DFT results

| Formula | Space group | System | Method | Closest O-Mo contact [angstrom] |
|---|---|---|---|---|
| Mo | No. 229 | Ag_Mo-O_i pair, 108-site supercell, pair separation 2.61 Å, 2 common host neighbors, O coordinated by 5 Mo | r2SCAN | 1.94 |